Computed values

When CHCHCHCC/NiSi(111) with mixed Ni/Si termination is calculated with rev-vdW-DF2, the shortest bond from adsorbate C to surface Si is 1.85 Å, the shortest bond from adsorbate C to surface Ni is 2.11 Å, the longest C-C bond length within the adsorbate is 1.46 Å and the longest C-H bond length within the adsorbate is 1.10 Å.